The etch step (*Ge)(*GeH)(*Si)SiH + HF(g) → (*Ge)(*GeH)SiHF + *SiH (HF breaking the Si-Si back bond) on H-terminated Si0.5Ge0.5(100)-(2×1) with one H per dimer atom (at the Si that starts bonded to H at 1.49, Si at 2.36, Ge at 2.40 and Ge at 2.45 Å, whose 2.36 Å bond breaks, 1.22 nm² cell) was studied in r²SCAN+rVV10 (remark: one random arrangement of the alloy), where its outward dipole moment of the cell at the TS relative to the unreacted surface equals -0.09 e Å, its transition-state Hirshfeld charge of the reacting fluorine atom equals -0.20 e, its transition-state Hirshfeld charge of the reacting hydrogen atom equals 0.01 e and its dipole change Δμ per cell along the outward surface normal (adsorbed-product state minus starting surface) equals -0.11 e Å. The reaction N-H* + Si2Cl6 → N-Si(SiCl3)Cl2* + HCl (first ligand exchange; SiCl3 = trichlorosilyl) on β-Si3N4(0001) with 6.0 NH2 and 6.0 NH per nm² (1.50 nm² cell) was studied in ωB97M-V//r²SCAN+rVV10 (remark: not checked against measurements), where its adsorption energy prior to reaction, negative for binding equals -0.82 eV. The reaction MoCl5 → MoCl4* + Cl* on a-SiO2 (4.1 OH/nm²) (1.45 nm² cell) was studied in HSE06-D3(BJ)//r²SCAN+rVV10 (remark: not checked against measurements; one patch of a glass that a learned potential made; the slab has a lower form), where its energy of the adsorbed products relative to the separated reactants equals -1.24 eV. Within DD-r²SCAN, Y replacing La (Y_La) in hexagonal lanthanum oxide (No. 164) (in its lowest form at each charge) (remark: the supercell may bias an open shell's anisotropy; not checked against measurements) is found to have a ∂E^f/∂ε_biax, (001) plane, tensile ε > 0, q = -1, E_F = VBM of -4 meV/%, a strain derivative of the defect formation energy for uniaxial stress along [100] (tensile strain positive), charge state -1, E_F at the VBM, minimum over defect orientations of -10 meV/% and an upper limit over orientations of the formation energy vs. tensile strain slope, uniaxial stress along [100], charge -1, Fermi energy at the valence band edge of 4 meV/%. a substrate-free HfO2 film with a thickness of 12 cation layers, cut parallel to the (001) plane of the polar Pca21 crystal (polar axis c, with 1 × (F⁻ added on the positive face and O replaced by F on the negative face) per 26 Å² cell) was studied in r²SCAN+rVV10 (remark: not checked against measurements), where its surface formation energy (mean of both faces, relative to the crystal and free HF and H2O at 0 K) equals 1.38 J/m2, its formation energy relative to bulk monoclinic P21/c and gas-phase HF and H2O at 0 K equals 233.3 meV per cation, its energy of the parent bulk crystal relative to the bulk monoclinic (P21/c) phase equals 44.8 meV per cation and its electron potential energy in vacuum outside the positive polar surface minus that outside the negative one equals -0.41 eV. Within DD-PBE0, one N atom replacing one O atom in amorphous In-Ga-Zn oxide (In:Ga:Zn atomic ratio 2:1:3) (remark: a learned potential made the glass; not checked against measurements, and a related check on crystals missed; the sites that gave a value needn't be typical) is found to have a site-to-site standard deviation of the oxygen vacancy filling energy (from ½N2, charge 0 → -1, E_F at the conduction band minimum) of 0.47 eV and a site-to-site standard deviation of the oxygen vacancy filling energy (from ½N2, charge +2 → -1, E_F at the conduction band minimum) of 0.70 eV. Within a collision-limit estimate on ωB97M-V//PBE0-D3(BJ), the gas-phase reaction TeMe(CF3) → TeMe + CF3 (remark: not checked against measurements; spin-orbit coupling is treated only roughly) is found to have a log10(k∞,max/s⁻¹) at 200 °C of -6.1, a log10(k∞,max/s⁻¹) at 300 °C of -1.8 and a log10(k∞,max/s⁻¹) at 400 °C of 1.1. S replacing N at a mixed edge–screw threading dislocation with an a+c Burgers vector in gallium nitride (No. 186) (Burgers vector 1/3⟨11-23⟩, line along [0001], glide plane (1-100), lowest core structure found, one defect per 10.4 Å of line) was studied in HSE06 on r²SCAN geometries (remark: the same calculation in r2SCAN missed its lab check in Si; may not be converged with the cell's size), where its defect–dislocation interaction energy at defect charge q = +1, with attraction counted as positive equals 1.99 eV.